DFT results

With PBEsol, we obtain for Pb2RbCl5 (I4/mcm, #140) (pressure: 3 GPa) a directionally averaged hole effective mass (harmonic mean) of 1.489 m_0.
Calculations on AlBP2 (P-6m2) with rVV10 (remark: doubtful: the gap is so narrow that the bands may be inverted) yield a directionally averaged hole effective mass (harmonic mean) of 0.714 m_0.
Calculations on NbTaK2O6 (P4/mmm, #123) (under +5.4% shear between [001] and [100]) with r2SCAN+D3(BJ)-ATM (remark: doubtful) yield a directionally averaged hole effective mass (harmonic mean) of 1.512 m_0.
With PBE, we obtain for Sc2YLaO6 (P-3m1, #164) a directionally averaged hole effective mass (harmonic mean) of 1.653 m_0.
Calculations on Ti2CaSrO6 (I-42m, #121) (ε_biax = +1.6% in the (001) plane) with r²SCAN (remark: doubtful) yield a directionally averaged hole effective mass (harmonic mean) of 1.840 m_0.
With r²SCAN, we obtain for TaYO4 (I41md, #109) a directionally averaged hole effective mass (harmonic mean) of 2.136 m_0.
Calculations on CrF2 (P21/c, #14) (+0.75% axial strain in the [100] direction) with r²SCAN (remark: doubtful) yield a directionally averaged hole effective mass (harmonic mean) of 5.689 m_0.
Calculations on a freestanding sheet of BiSbSeTe2 (uniaxially strained in-plane by +3%, normal to a shortest lattice vector) with PW91 yield a directionally averaged hole effective mass (harmonic mean) of 0.501 m_0.
Calculations on AlInS3 (Cm, #8) (-2% axial strain in the [010] direction) with LDA (remark: doubtful) yield a directionally averaged hole effective mass (harmonic mean) of 0.576 m_0.
In experiments on unstrained TiO2 (anatase, I41/amd), the hole mass is 0.8 m_e. Calculations on TiO2 (Pca21) (on the lattice of HfO2) with PBEsol yield a directionally averaged hole effective mass (harmonic mean) of 1.411 m_0.
With PBE, we obtain for AlInScYO6 (R3, #146) (+1.5% axial strain in the [1-100] direction) (remark: doubtful) a directionally averaged hole effective mass (harmonic mean) of 1.699 m_0.
With PBEsol, we obtain for GaAlN2 (P3m1) (+2% uniaxial strain along [0001]) a directionally averaged hole effective mass (harmonic mean) of 0.588 m_0, an E_strained − E_unstrained of 4.503 meV/atom and a uniaxial stress σ (positive in tension) of 6.809 GPa.
With r²SCAN, we obtain for matlockite (PbFCl) (P4/nmm, #129) (pressure: 2 GPa) (remark: doubtful) a directionally averaged hole effective mass (harmonic mean) of 0.943 m_0.
With PBE, we obtain for Al2Ga3In3N8 (Cm, #8) a directionally averaged hole effective mass (harmonic mean) of 0.398 m_0.
With PBEsol, we obtain for Hf2BiKO6 (Pmm2, #25) (+3% axial strain in the [100] direction) (remark: doubtful) a directionally averaged hole effective mass (harmonic mean) of 1.671 m_0 and an E_strained − E_unstrained of 8.212 meV/atom.
With PBEsol, we obtain for a sheet of W2MoTe2SSe3 a directionally averaged hole effective mass (harmonic mean) of 0.546 m_0.
With r²SCAN, we obtain for AlGaSc2O6 (R3, #146) (remark: doubtful) a directionally averaged hole effective mass (harmonic mean) of 1.949 m_0.
With SCAN, we obtain for RuTaCN (R3m, #160) a directionally averaged hole effective mass (harmonic mean) of 0.090 m_0.
Calculations on ZnCd5S6 (R3, #146) (ε_biax = -2% in the (0001) plane) with PBE+D3(BJ) yield a directionally averaged hole effective mass (harmonic mean) of 0.362 m_0.
With PBEsol+D3, we obtain for S (P3221) (+1.5% biaxial strain in the (0001) plane) (remark: doubtful) a directionally averaged hole effective mass (harmonic mean) of 1.469 m_0.
With r2SCAN+rVV10, we obtain for Sr2GeTiO6 (P-3m1, #164) a directionally averaged hole effective mass (harmonic mean) of 1.765 m_0.
Calculations on GeSiO4 (Pmn21) (+2.4% biaxial strain in the (001) plane) with PBEsol yield a directionally averaged hole effective mass (harmonic mean) of 1.394 m_0, an E_strained − E_unstrained of 14.52 meV/atom and a mean in-plane stress σ_∥ (positive = tensile) of 11.20 GPa.
Calculations on NaBiO2 (R-3m) with PBE yield a directionally averaged hole effective mass (harmonic mean) of 2.611 m_0.
With PBEsol, we obtain for InScYN3 (P3m1, #156) (-2% axial strain in the [0001] direction) a directionally averaged hole effective mass (harmonic mean) of 0.569 m_0, an E_strained − E_unstrained of 4.893 meV/atom and a uniaxial stress σ (positive in tension) of -5.970 GPa.